First-principles data

| crystal | space group | method | result |
|---|---|---|---|
| TlHSO4 | P21/c | r2SCAN+rVV10 | main component V_zz of the EFG tensor at S 5.30 ×10²¹ V/m²; S-site field-gradient asymmetry parameter 0.49; absolute value of the nuclear quadrupole coupling constant of sulfur 8.90 MHz; maximum sulfur nuclear quadrupole resonance (NQR) frequency 4.62 MHz |
| cubic As4Hf3Pt3 | I-43d, no. 220 | DFT-HSE06 | theoretical VBM–CBM gap 1.64 eV |
| rhombohedral Ba4NbO12Rh3 | R-3m, no. 166 | DFT-r2SCAN | Ba 5d partial density of states at the Fermi level per eV per Ba atom 0.007; Rh 4d partial density of states at the Fermi level per eV per Rh atom 0.29; Nb 4d partial density of states at the Fermi level per eV per Nb atom 0.018; O 2p partial density of states at the Fermi level per eV per O atom 0.061 |
| CeEuF6 | Fm-3m | DFT-r2SCAN | theoretical insulating-spin bandgap 5.78 eV |
| triclinic C24H24N2O8 | P-1, no. 2 | r2SCAN+rVV10 | m_e* 4.80 m_0 |
| orthorhombic Ca2FP | Pmmn, no. 59 | DFT-r2SCAN | average Ca Bader charge 1.48 e; average P Bader charge -2.08 e; average F Bader charge -0.88 e |
| CuInNpSe3 | Cmcm | r2SCAN+rVV10 | magnitude of the Np spin magnetic moment with spin-orbit coupling 2.93 Bohr magnetons |
| Rh2InP | Pmmn | DFT-r2SCAN | atomic volume 16.3 Å³ per atom |